Computed values

Within LDA, ReSSe (P63mc) (remark: doubtful: it includes the strain energy of another functional's geometry) is found to have an energy of formation of -0.3 eV per atom.
N5Sc3Y2 (C2/m) (ε_[100] = -0.8%, uniaxial) was studied in PBEsol, where its energy relative to the unstrained cell equals 0.910 meV/atom and its uniaxial stress, positive in tension equals -2.757 GPa.
Within LDA, MnTe2Zn (R3m) (same cell size and shape as CoZnTe2) is found to have a net moment of 1.1 μB per atom.
GeSi5N8 (Pm) (+1.5% biaxial strain in the (001) plane) was studied in PBE, where its calculated smallest direct gap equals 3.932 eV.
Cd3Hf4O12Sn (Im-3) (same cell size and shape as SnZn3Hf4O12) was studied in LDA, where its calculated band gap equals 3.3 eV.
Within PBE, cubic NaNbO3 (remark: doubtful) is found to have a mean electron mass of 0.40 electron masses.
Within rSCAN, TaV (P-3m1) is found to have an energy of formation of 0.4 eV per atom.
Within PBEsol, ordered MgGa0.5Al1.5O4 (Cm) is found to have a mean electron mass of 0.33 electron masses.